Simulation summary

Within ωB97M-V//ωB97X-D3(BJ), the gas-phase dissociative electron attachment e⁻ + WF3 → WF2 + F⁻ (remark: not checked against measurements; a ground state's spin is unsure) is found to have a thermochemical threshold at 0 K of 1.77 eV.

Within ωB97X-D3(BJ), the gas-phase abstraction Ru(CH2CHCHCH2)(PhEt) + CH3 → Ru(cyclo[C(CHCH3)CHCHCHCHCH])(CH2CHCHCH2) + CH4 (PhEt: ethylbenzene) is found to have an entropy of reaction at 298 K and 1 bar of -3.0 J/(mol K) and a ΔZPE_rxn of 2.7 kJ/mol.

Within r2SCAN with semicore states, a Zn atom (bonded to 4 O at 1.92 to 2.02 Å) in amorphous phase of In-Ga-Zn-O with 1:1:2 cation stoichiometry (defect-free, quenched sample 4) (remark: such values missed their lab check; a learned potential made the glass) is found to have an electric quadrupole interaction constant C_Q(⁶⁷Zn) of 23.0 MHz.

PdF$_3$ in R$\bar{3}$c was studied in rev-vdW-DF2 (remark: not checked against measurements; counts from a falsely ferromagnetic state of an element; open d shells are described poorly without a U), where its enthalpy of formation at 298 K from solid Pd and F$_2$ gas at 1 bar (harmonic approximation) equals -1.302 eV per atom.

The reaction [C4H10O3P]H* + Hf(NEtMe)4 → [C4H10O3P]Hf(NEtMe)3* + HNEtMe (Hf(NEtMe)4 = tetrakis(ethylmethylamido)hafnium) at a full inhibitor layer of butylphosphonic acid (bound by BuPO3H2 → PC4H10O3* + ½ H2; 5.4 per nm²), less one molecule per cell, on clean tungsten (110) surface (1.48 nm² cell, gas at 10 Pa) was studied in transition-state theory on optB88-vdW//r2SCAN+rVV10 (remark: not checked against measurements; a chelated product may be lower; a higher saddle may lie on the way; a product has no bond to the surface, and might desorb; an unconfirmed saddle; the reference layer relaxed to a lower form; the separated products may be too high; with estimated vibrations), where its log10 of the net rate per site in s⁻¹ at 150 °C, ignoring competing reactions equals -5.5, its log10 of the net rate per site in s⁻¹ at 250 °C, ignoring competing reactions equals -5.9 and its log10 of the net rate per site in s⁻¹ at 350 °C, ignoring competing reactions equals -6.1.

an isolated pair of neutral Si and Hg atoms (lowest electronic state found, relative to the separate atoms) was studied in scalar-relativistic PBE0 (remark: not checked against measurements), where its potential energy of interaction with the atoms 1.2 Å apart equals 54.53 eV, its potential energy of interaction with the atoms 1.3 Å apart equals 35.44 eV, its potential energy of interaction with the atoms 1.4 Å apart equals 23.09 eV, its potential energy of interaction with the atoms 1.5 Å apart equals 14.95 eV, its potential energy of interaction with the atoms 1.6 Å apart equals 9.517 eV and its potential energy of interaction with the atoms 1.8 Å apart equals 3.443 eV.

Within DD-RSH-CAM, Ni replacing Al in yttrium aluminum garnet (Y$_3$Al$_5$O$_{12}$) (on the 16a site with 6 O neighbours at a mean 1.92 Å) (remark: less sure for a partly filled d or f shell; the host's gap may be too wide; this method missed its lab check) is found to have a charge-state transition level (+/0) referenced to the VBM of 0.70 eV, a charge-state transition level (+/0) under the CBM of 7.39 eV, a charge-state transition level (0/-) referenced to the VBM of 2.94 eV and a charge-state transition level (0/-) under the CBM of 5.15 eV.

Within ωB97M-V//ωB97X-D3(BJ), gaseous CCl2 (name: dichloromethylene) is found to have an energy change of the cation on relaxation from the neutral geometry of -0.89 eV and a ΔE for anion relaxation from the neutral equilibrium structure of -0.35 eV.